Simulation summary

Within r2SCAN meta-GGA, the Al-As pair (Al_{C}–As_{C}) in C (space group Fd-3m, #227) (lowest formation energy configuration for each q) (remark: the pair may not be bound) is found to have a transition level above valence band (+1/0) of 0.72 eV, a pressure coefficient of the transition level's height above the valence band (+1/0) of 9 meV/GPa and a pressure coefficient of the transition level's depth below the conduction band (+1/0) of -4 meV/GPa. a 3-layer MoSe2 slab with the stacking sequence AbA BcB CbC (sites labeled bottom to top, uppercase for anions and lowercase for cations) was studied in DFT-LDA (remark: not checked against measurements), where its valence band maximum relative to the vacuum above equals -5.241 eV and its conduction band minimum relative to the vacuum above equals -4.318 eV. the reactant complex of the gas-phase protolysis ScBr3 + CH3OH → Sc(CH3O)Br2 + HBr (singlet) was studied in ωB97M-V//ωB97X-D3(BJ) (remark: not checked against measurements), where its enthalpy at 298 K relative to the separated reactants equals -140.9 kJ/mol. Within RPBE on r2SCAN+rVV10 geometries, a polar o-phase (Pca21) ZrO2(001) capacitor with NiO2-terminated LaNiO3(001) top and bottom electrodes shorted together (8 cation planes thick, cubic perovskite LaNiO3 strained to fit the film, abrupt single-domain model, polarization counted from cubic fluorite) (remark: not checked against measurements; the electrode is strained by up to 5.7%; an electrode reconstructed; carriers spilled into the film in r2SCAN+rVV10, so barriers and fields reflect a pinned band edge, not the interface) is found to have an out-of-plane electric field in the film (negative if it opposes the polarization) of -1.5 MV/cm. Within scalar-relativistic r2SCAN, the Cl–Mn pair (neutral atoms, isolated) (lowest-energy state found, separate α and β spatial orbitals) is found to have an expectation value of S² (0.2 Å apart) of 0.00, an expectation value of S² (0.25 Å apart) of 2.01, an expectation value of S² (0.3 Å apart) of 2.01, an expectation value of S² (0.35 Å apart) of 2.01, an expectation value of S² (0.4 Å apart) of 2.00 and an expectation value of S² (0.45 Å apart) of 0.00. Within rev-vdW-DF2, outward diffusion of O at the Rh(111) surface (1.8 O atoms/nm², from its most stable site up to 2.15 Å deep to that on the surface) is found to have an overall barrier (without zero-point energy) of 0.47 eV, a zero-point correction to the barrier of -0.04 eV and a rate prefactor (300 °C) of 9.8e+12 s⁻¹. Within DFT (PBEsol), NaCl-type AlN with 25% Ca and 25% Zr substitution on the cation sublattice (0 GPa, Al24Ca12Zr12N48 quasirandom supercell, single configuration) (remark: the same calculation in r2SCAN+rVV10 missed its lab check) is found to have an energy relative to the wurtzite phase of 36.5 meV per formula unit. Within r2SCAN+rVV10, NH3 at bare θ-TaN(0001) with Ta termination (associative (non-dissociative) adsorption at 1.12 nm⁻²) (remark: the surface is metastable, as it has a lower form) is found to have a shortest bond from adsorbate N to surface Ta of 2.28 Å and a largest change in N-H bond length on adsorption of 0.004 Å. the Σ27 (552)[1-10] symmetric tilt grain boundary in CsCl-type RuAl was studied in PBEsol + Landauer transport (remark: the same calculation in r2SCAN missed its lab check on pure metals' clean boundaries; its magnetic state is unsure), where its specific resistance equals 1.26 fΩ m², its mean electron reflection probability equals 63.5 % and its Landauer conductance per area equals 0.5029 ×10¹⁵ S/m². Within BEEF-vdW on rev-vdW-DF2 geometries, an ordered monolayer of the phosphonic acid C6H6F9O3P (R-PO(OH)2 → RPO3H* + ½ H2, R = 1H,1H,2H,2H-perfluorohexyl) on (111) face of bare copper (3.64 × 10¹⁴ molecules/cm², 2 per cell) (remark: this kind of calculation missed its lab check; such changes were mostly too negative) is found to have a change in work function on coating of 0.61 eV. C on O's site next to Ge on Si's site in α-quartz SiO2 (space group P3221) (charge 0, spin 1, about C1 symmetry, nucleus: O with 1 Si at 1.61 Å and 1 Ge at 1.74 Å, 2.96 Å from the atom with the most spin) was studied in PBEsol on HSE06 geometries, where its isotropic ¹⁷O hyperfine coupling a equals -7.58 MHz, its axial ¹⁷O hyperfine coupling b (A∥ = a + 2b) equals -3.07 MHz, its quadrupole coupling eQVzz/h of ¹⁷O equals -6.17 MHz and its net spin on the atom (in its Voronoi cell) equals 0.040 electrons. gaseous WCl5(NH2)⁺ (doublet, cation of: amidopentachlorotungsten) was studied in ωB97X-D3(BJ), where its shortest W-Cl distance (center to ligand) equals 2.184 Å, its longest W-Cl distance (center to ligand) equals 2.252 Å, its W-N distance equals 2.224 Å, its smallest Cl-W-Cl angle equals 89 degrees, its largest Cl-W-Cl angle equals 165 degrees and its smallest Cl-W-N angle equals 80 degrees. Within LAK, Ge2 La1 Li1 (space group Pnma, #62) (DFT-r2SCAN optimised structure, b_0 < a_0 < c_0) is found to have a mean Fermi velocity of 4.02 ×10⁵ m/s. Within r2SCAN meta-GGA, interstitial Cu in amorphous GeO2 (charge state q = 0, lowest-energy site per supercell, averaged over supercells) (remark: this method missed its lab check; a learned potential made the glass) is found to have a distance from Cu to its nearest atom of 1.83 Å. Within optB88-vdW//rev-vdW-DF2, CHOH* → CH* + OH* on the Mo/N-terminated β-Mo2N(001) surface (remark: not checked against measurements; the program warned about an electronic state) is found to have a reaction energy (each species adsorbed separately) of -1.70 eV. incorporated water (one molecule, as H2O or two hydroxyls) in amorphous In-Ga-Zn-O with [In]:[Ga]:[Zn] = 1:1:2 (Fermi level at the conduction band minimum, against water vapour) was studied in HISS (remark: a learned potential made the glass; not checked against measurements, and a related check on crystals missed; without dispersion), where its standard deviation over sites beside voids of the formation energy (charge 0, as two hydroxyls) equals 0.34 eV and its standard deviation over sites beside voids of the formation energy (charge 0, as a whole molecule) equals 0.30 eV. Within HISS, W in an interstitial position (W_{i}) in wurtzite GaN (space group P63mc, #186) (μ_tot(q = +4) = 0 μB, μ_tot(q = +3) = 1 μB, q = +3 in a metastable atomic configuration) is found to have a mass-weighted displacement ΔQ between the charge states (+4/+3) of 3.39 amu^½ Å and a largest displacement of an atom between the charge states (+4/+3) of 0.17 Å. the gas-phase reaction SiF3CH3 → CH3F + SiF2 was studied in rev-vdW-DF2//PBE0-D3(BJ) (remark: the same calculation in ωB97M-V missed its lab check on main-group barriers), where its activation enthalpy at 298 K (one step) equals 450.0 kJ/mol. Within rev-vdW-DF2//r2SCAN+rVV10, the etch step (*Ge)2(*GeCl)SiCl + HCl(g) → (*Ge)2SiCl2 + *GeHCl (HCl breaking the Si-Ge dimer bond; Ge in place of three of the site's Si neighbours) on Si(100)(2×1)-Cl, one Cl atop each dimer atom (1.18 nm² supercell) (remark: not checked against measurements) is found to have an adsorption energy before reaction (negative if bound) of -0.17 eV and a reaction energy (from the separated reactants to the product) of 0.13 eV. Within r2SCAN+rVV10, the reaction LaI* + 2 F* → La vacancy + LaF2I(g) at a top La atom (originally bonded to 9 F) on LaF3(0001) (1.33 nm² cell) (remark: not checked against measurements) is found to have a desorption energy of the etch product of 6.43 eV. Within r2SCAN meta-GGA, silicon in place of carbon close to where SiO2 meets the polar surfaces of the 4H polytype of SiC (interface 1: SiO2 on Si-face 4H-SiC(0001), depth in SiC: 6.4 Å, nearest neighbors of site: 4 Si) (remark: one site in one model; one charge is only metastable; the same calculation in HSE06 missed its lab check) is found to have a transition level above valence band of 4H-SiC (+2/+1) of -0.31 eV. In experiments on Ru (hcp, P63/mmc), the work function is 4.52 eV (photoelectric). Within optB88-vdW//rev-vdW-DF2, Ru(10-15) (space group P63/mmc, #194) (outer planes as cut: Ru/Ru/Ru/Ru at depths of 0.0/0.1/0.8/0.9 Å) (remark: not checked against measurements) is found to have a work function of 4.87 eV. Within RPBE on rescaled r2SCAN geometries, a free-standing [100] nanowire (d = 0.78 nm) of P1 Ta1 (space group I41md, #109) (10 atoms/cell, cell formula Ta5P5) is found to have a density of states at the Fermi level of 0.359 states/(eV atom). a shorted capacitor of wurtzite AlN (0001) between Co-ended CoSi2(001) electrodes (8 cation planes thick, fluorite-type CoSi2 strained to fit the film, abrupt single-domain model) was studied in r2SCAN+rVV10 (remark: not checked against measurements), where its mean out-of-plane polar cation-anion offset in the bulk equals 0.59 Å.